First-principles data

formula; symmetry; functional; remark; energy of mixing from Ca2Pd6Ga and Sr2Pd6Ga in the C2/m structure [meV/atom]
SrCaPd6Ga; #8; LDA; doubtful: it includes the strain energy of another functional's geometry; 3.749